{"compound": "PrNdW2N6", "space_group": "Pc", "method": "r²SCANh", "crystal density [g/cm^3]": 9.65, "energy relative to competing phases [meV atom⁻¹]": 4}
{"compound": "AgMgP", "space_group": "P4̄3m", "method": "HSE06", "calculated minimum vertical gap between the valence and conduction bands [eV]": 0.60}
{"compound": "MgIn₂Te₄ (magnesium indium telluride)", "space_group": "R3̄m", "method": "G0W0 with spin-orbit coupling", "calculated bandgap energy [eV]": 1.3}
{"compound": "Sb₂Zn", "space_group": "P2₁/c", "system": "temperature: 600, bands: hse06, carriers: holes, doping: 19", "method": "AMSET without the carriers' screening of phonons (r²SCAN's bands fitted to HSE06's, with spin-orbit coupling)", "intrinsic hole–polar-phonon scattering rate at 600 K [per ps]": 18.0, "Seebeck coefficient calculated with AMSET at 600 K and a hole concentration of 10¹⁹ cm⁻³ [uV/K]": 329}
{"compound": "Si₂Tc", "space_group": "P6₂22", "method": "r2SCAN", "crystal density [g/cm^3]": 6.60, "energy relative to competing phases [meV atom⁻¹]": 225, "atomization energy per atom [eV per atom]": 5.50, "density of states at the Fermi energy [per eV per atom]": 0.45}
{"compound": "CoMoTe₄", "space_group": "P3m1", "method": "r²SCAN+rVV10", "B0 [GPa]": 48}
{"compound": "AlGe₅Ni₃Zn", "space_group": "Immm", "system": "(112) surface, no spin", "method": "PBEsol", "vacuum work function [eV]": 4.4}
{"compound": "InGa2N3", "space_group": "Cmc21", "method": "r²SCANh", "static relative permittivity": 11}
{"compound": "La₃S₇TiZn", "space_group": "P6₃", "method": "r2SCAN", "B0 [GPa]": 53}
{"compound": "InLa₆Mg", "space_group": "Fm3̄m", "method": "PBEsol with the coupling to phonons", "Sommerfeld constant γ [mJ/(mol K²)]": 49.54}
{"compound": "BeO₅Si₂", "space_group": "P2/c", "method": "r2SCAN", "crystal density [g/cm^3]": 2.60, "energy relative to competing phases [meV atom⁻¹]": 30, "atomization energy per atom [eV per atom]": 6.40}
{"compound": "Al₄GeO₈", "space_group": "C2/m", "method": "r2SCAN", "crystal density [g/cm^3]": 3.99, "energy relative to competing phases [meV atom⁻¹]": 16, "atomization energy per atom [eV per atom]": 6.11, "measured": "Al4GeO8 (phase not stated): density = 3.63 g/cm³"}
{"compound": "Be₂Te₃Zn", "space_group": "I4̄m2", "method": "r²SCAN+rVV10", "crystal density [g/cm^3]": 5.32, "energy relative to competing phases [meV atom⁻¹]": 17, "atomization energy per atom [eV per atom]": 3.30}
{"compound": "InS", "space_group": "Pnnm", "method": "r2SCAN", "shear modulus [GPa]": 19, "Young's modulus of elasticity [GPa]": 47}
{"compound": "Al₃Fe₄Ge", "space_group": "P4/mmm", "method": "r²SCAN+DMFT at 600 K with a fixed double counting", "sensitivity of the electrical resistivity to a factor-of-ten decrease in the assumed scattering rate [%]": 69}
{"compound": "Al2CS", "space_group": "P-3m1", "system": "temperature: 300", "method": "HSE06+D3", "lattice thermal conductivity (LTC) along the highest-LTC direction, HSE06-BTE, 300 K [W m-1 K-1]": 116.56, "mean phonon thermal conductivity κph at 300 K for isotopically pure material (Boltzmann transport, HSE06) [W m-1 K-1]": 80.93, "four-phonon scattering fraction for heat-carrying phonons at 300 K (BTE, HSE06) [%]": 3.5, "cutoff MFP giving half of the total lattice thermal conductivity at 300 K by the BTE with the HSE06 hybrid functional [nm]": 311.8, "κL along a at 300 K (HSE06, BTE) [W m-1 K-1]": 116.56, "lattice thermal conductivity along the b axis at 300 K from the Boltzmann transport equation with HSE06 [W m-1 K-1]": 116.56}